Computed values

compound; space group; system; method; remark; result
β-Si3N4(0001) with 6.0 NH2 and 6.0 NH per nm²; -; "N atom (in C6H18HfN3; bonded to 2 C and Hf; one of 2 alike) of the adsorbed product of the step N-Hf(NEtMe)3* + NH3 → N-Hf(NH2)(NEtMe)2* + HNEtMe (earlier: Hf(NEtMe)4 binds at N-H and loses NEtMe as HNEtMe), coverage 0.67 per nm²"; r²SCAN on r²SCAN+rVV10 geometries; the product may have lower forms; "net Bader charge of the nitrogen atom in the ground state -1.26 e; Q_Bader of N (final state, incl. core-hole charge) -1.18 e; increase in the adsorbate's Bader electron population with the core hole (an overestimate of the charge transfer) 0.16; difference between the highest and lowest initial-state N 1s shifts of like atoms 0.25 eV"
gaseous bis(1-dimethylamino-2-methyl-2-propoxo)germanium (Ge(dmamp)2); -; N atom (bonded to 3 C), single molecule in vacuum; r²SCAN on r²SCAN+rVV10 geometries; -; "net Bader charge of the nitrogen atom in the ground state -1.13 e; Q_Bader of N (final state, incl. core-hole charge) -1.15 e"
hydroxylated monoclinic HfO2(-111), with 2.3 terminal OH and 2.3 bridging OH per nm²; -; "N atom (bonded to H and 2 C; donating an H bond to O) of intact adsorbed pyrrole, coverage 0.76 per nm²"; r²SCAN on r²SCAN+rVV10 geometries; -; "net Bader charge of the nitrogen atom in the ground state -1.38 e; Q_Bader of N (final state, incl. core-hole charge) -1.27 e; increase in the adsorbate's Bader electron population with the core hole (an overestimate of the charge transfer) 0.15"
Ir(111) with one fcc-bound O atom per four top-layer Ir atoms (2×2 periodicity); -; "N atom (bonded to 2 C and Hf; N-C 1.45 Å, N-Hf 2.09 Å) of intact adsorbed HfCp(NMe2)3, surface concentration Γ = 0.98 nm⁻²"; r²SCAN on r²SCAN+rVV10 geometries; -; net Bader charge of the nitrogen atom in the ground state -1.27 e
rutile SnO2; P42/mnm; N(O)-Nb(Sn) associate, charge 0, atom: N with 1 Nb at 1.86 Å and 2 Sn at 2.08 to 2.11 Å, part of the defect; r2SCAN meta-GGA; -; net Bader charge on N in the ground state -1.43 e
bare CoSi2(111), ending in a Si-Co-Si trilayer; -; N atom (bonded to 2 C and Si) of intact adsorbed SiH(NMe2)3, coverage 0.91 per nm²; r²SCAN on r²SCAN+rVV10 geometries; "at best metastable, as a reacted form is lower; the hole is probably overscreened in this small cell; a charge-transfer final state, so the main line may lie higher"; "Q_Bader of N (final state, incl. core-hole charge) -1.33 e; increase in the adsorbate's Bader electron population with the core hole (an overestimate of the charge transfer) 0.51"
wurtzite AlN; P63mc; Pt on Al's site, charge -3; r2SCAN meta-GGA; -; "net atomic charge from Bader analysis for one N atom 2.1 Å from the center of the defect -2.10 e; net atomic charge from Bader analysis for one N atom 2.2 Å from the center of the defect -2.17 e; net atomic charge from Bader analysis for one Al atom 2.4 Å from the center of the defect 2.40 e; average net Bader charge of 2 nitrogen atoms at a distance of 2.5 Å from the defect centre -2.26 e; average net Bader charge of 2 aluminum atoms at a distance of 2.7 Å from the defect centre 2.40 e; average net Bader charge of 2 aluminum atoms at a distance of 3.0 Å from the defect centre 2.40 e"
pristine TiN(100); -; "N atom (bonded to 2 C and Ta, and to Ti of the surface; one of 3 alike) of intact adsorbed Ta(NMe2)5, surface concentration Γ = 0.86 nm⁻²"; r²SCAN on r²SCAN+rVV10 geometries; -; "net Bader charge of the nitrogen atom in the ground state -1.27 e; Q_Bader of N (final state, incl. core-hole charge) -1.21 e; increase in the adsorbate's Bader electron population with the core hole (an overestimate of the charge transfer) 0.67; difference between the highest and lowest initial-state N 1s shifts of like atoms 0.10 eV"
α-GaN; -; Mg(Ga)-F(i) associate, in the q = -2 charge state; r2SCAN meta-GGA; -; "net atomic charge from Bader analysis for one N atom 2.0 Å from the center of the defect -1.67 e; average net Bader charge of 2 nitrogen atoms at a distance of 2.1 Å from the defect centre -1.71 e; average net Bader charge of 2 gallium atoms at a distance of 2.4 Å from the defect centre 1.69 e; average net Bader charge of 2 gallium atoms at a distance of 2.7 Å from the defect centre 1.61 e; net Bader charge of one nitrogen atom located 3.0 Å from the center of the defect, for the lower-valued of 2 kinds of site there -1.72 e; average Bader charge of 3 N atoms 3.0 Å from the defect center (higher-valued of 2 types at that distance) -1.60 e"
β-Ga2O3; C2/m; N(O)-v(O) associate, charge -1, on the O site with 3 Ga at 1.84 to 1.94 Å and the O site with 4 Ga at 1.87 to 2.07 Å, atom: N with 4 Ga at 1.86 to 1.98 Å, part of the defect; r2SCAN meta-GGA; -; net Bader charge on N in the ground state -1.57 e
O(2×1)/Mo(110) with threefold-hollow adsorption at θ_O = 0.5; -; N atom (bonded to 2 C and Zr, and to 2 Mo of the surface) of intact adsorbed Zr(NMe2)4, surface concentration Γ = 0.89 nm⁻²; r²SCAN on r²SCAN+rVV10 geometries; partly dissociated, with a bond stretched by over 18%; "net Bader charge of the nitrogen atom in the ground state -1.24 e; Q_Bader of N (final state, incl. core-hole charge) -1.20 e; increase in the adsorbate's Bader electron population with the core hole (an overestimate of the charge transfer) 0.53"
bare Si(100), with buckled dimers (p(2×2)); -; "N atom (in C9H24HfN3; bonded to 2 C and Hf, and to Si of the surface) of the adsorbed product of the step Hf(NEtMe)4 → Hf(NEtMe)3* + NEtMe*, coverage 0.85 per nm²"; r²SCAN on r²SCAN+rVV10 geometries; the product may have lower forms; "net Bader charge of the nitrogen atom in the ground state -1.53 e; Q_Bader of N (final state, incl. core-hole charge) -1.34 e; increase in the adsorbate's Bader electron population with the core hole (an overestimate of the charge transfer) 0.27"